Q: What does PBE+D3(BJ) give for Cd1 Li4 P2(11-20) surface (R-3m) (10.9 Å film) (remark: doubtful: it includes the strain energy of another functional's geometry)?
A: The surface energy γ is 0.72 J/m^2.

Task: estimate the GGA-PBE result for the (100) surface of LaIr2Si2 (I4/mmm) (4.1 Å film).
Answer: surface energy γ 1.75 J/m^2

Task: estimate the PET-OMat-S (machine-learned potential) result for the (100) surface of Al5P3As2 (Imm2) (5.9 Å film).
Answer: surface energy γ 0.85 J/m^2

Q: What does r2SCAN+SOC give for ordered Ta0.5Nb0.5P(010) surface (Imm2) (10.0 Å film) (remark: doubtful: it includes the strain energy of another functional's geometry)?
A: The surface energy γ is 2.84 J/m^2.

Q: What does PBEsol+U give for Ba2 Cu1 O3(001) surface (Immm) (19.4 Å film) (remark: doubtful: it includes the strain energy of another functional's geometry)?
A: The surface energy γ is 0.45 J/m^2.

Task: estimate the PET-MAD-S 1.6 (machine-learned potential) result for N1 Ti1(001) surface (17.0 Å film).
Answer: surface energy γ 1.31 J/m^2

Q: What does GGA-PBEsol give for ordered In0.5Ga0.5Sb(11-20) surface (P3m1) (8.9 Å film)?
A: The surface energy γ is 0.39 J/m^2.

Task: estimate the GGA-PBE result for the (001) surface of Ti2NbN3 (I4/mmm) (12.9 Å film).
Answer: surface energy γ 1.32 J/m^2

Q: What does GGA-PBEsol give for B1 SrS(001) surface (17.7 Å film) (remark: doubtful: it includes the strain energy of another functional's geometry)?
A: The surface energy γ is 0.43 J/m^2.

Task: estimate the SevenNet-0 (machine-learned potential) result for O8 Si1 Sn1 Zr2(100) surface (I-4m2) (10.2 Å film).
Answer: surface energy γ 0.54 J/m^2

Task: estimate the r²SCAN result for Ge1 Ni1 Ru1 Si1(100) surface (P21) (9.4 Å film).
Answer: surface energy γ 1.63 J/m^2

Task: estimate the GGA-PBE result for chalcopyrite CdSiAs2(110) surface (4.2 Å film).
Answer: surface energy γ 0.43 J/m^2

Task: estimate the RPBE result for ordered Hf0.5Ti0.5Si(010) surface (Pmc21) (10.3 Å film) (remark: doubtful: it includes the strain energy of another functional's geometry).
Answer: surface energy γ 2.26 J/m^2

Task: estimate the Tersoff (force field) result for C2 Si1(11-20) surface (P-3m1) (8.7 Å film).
Answer: surface energy γ 1.51 J/m^2

Task: estimate the WC result for H1 Na1(001) surface (Fm-3m) (12.0 Å film) (remark: doubtful: it includes the strain energy of another functional's geometry).
Answer: surface energy γ 0.22 J/m^2

Task: estimate the r2SCAN+D4 result for Cu2 O3 Sr1(100) surface (Pmmn) (8.0 Å film).
Answer: surface energy γ 1.09 J/m^2

Q: What does GGA-PBEsol give for the (100) surface of SrPtGe3 (I4mm) (6.7 Å film)?
A: The surface energy γ is 0.89 J/m^2.

Q: What does PW91 give for rutile SnO2(001) surface (6.4 Å film) (remark: doubtful: it includes the strain energy of another functional's geometry)?
A: The surface energy γ is 1.65 J/m^2.

Task: estimate the SevenNet-0 (machine-learned potential) result for half-Heusler ScPdSb(110) surface (6.7 Å film).
Answer: surface energy γ 0.98 J/m^2

Task: estimate the GGA-PBE result for Au9 Hg1 Sn2(100) surface (C2) (4.4 Å film).
Answer: surface energy γ 0.61 J/m^2

Task: estimate the GGA-PBE result for the (001) surface of rock-salt AgCl (Fm-3m) (8.4 Å film).
Answer: surface energy γ 0.13 J/m^2

Q: What does DFT-LDA give for the (010) facet of lautite (CuAsS) (3.8 Å film) (remark: doubtful: it includes the strain energy of another functional's geometry)?
A: The surface energy γ is 0.57 J/m^2.

Q: What does GGA-PBE give for ordered Hf0.5Zr0.5Zn(110) surface (P4mm) (6.5 Å film)?
A: The surface energy γ is 1.51 J/m^2.

Experiment gives SiO2 (phase not stated) a mean surface energy of 0.307 J/m² (silica).
Q: What does GGA-PBEsol give for the (001) facet of stishovite (SiO2) (12.1 Å film)?
A: The surface energy γ is 2.90 J/m^2.

Q: What does PW91 give for Ge2 Hf1 Si2 Ti1(100) surface (C2) (8.8 Å film) (remark: doubtful: it includes the strain energy of another functional's geometry)?
A: The surface energy γ is 1.44 J/m^2.

Task: estimate the PW91 result for As2 S6 Ti1 Tl2(10-10) surface (P-3) (11.4 Å film) (remark: doubtful: it includes the strain energy of another functional's geometry).
Answer: surface energy γ 0.29 J/m^2

Task: estimate the GGA-PBEsol result for the (010) surface of Hf2V2CN3 (C2/m) (4.6 Å film).
Answer: surface energy γ 2.89 J/m^2

Q: What does GGA-PBE give for Ba1 Mn2 Sb2(101) surface (I4/mmm) (4.2 Å film) (remark: not the ground state; doubtful: it includes the strain energy of another functional's geometry)?
A: The surface energy γ is 0.59 J/m^2.

Q: What does revPBE give for the (110) surface of chalcopyrite AgGaS2 (I-42d) (6.0 Å film) (remark: doubtful: it includes the strain energy of another functional's geometry)?
A: The surface energy γ is 0.25 J/m^2.

Task: estimate the AM05 result for the (110) surface of YScN2 (P4/mmm) (9.4 Å film) (remark: doubtful: it includes the strain energy of another functional's geometry).
Answer: surface energy γ 1.02 J/m^2

Q: What does r²SCAN give for Mo1 N1 Ti1(11-20) surface (P3m1) (4.5 Å film) (remark: doubtful: it includes the strain energy of another functional's geometry)?
A: The surface energy γ is 2.70 J/m^2.

Q: What does GGA-PBE give for the (11-20) surface of In2CTe (R3m) (6.0 Å film)?
A: The surface energy γ is 0.53 J/m^2.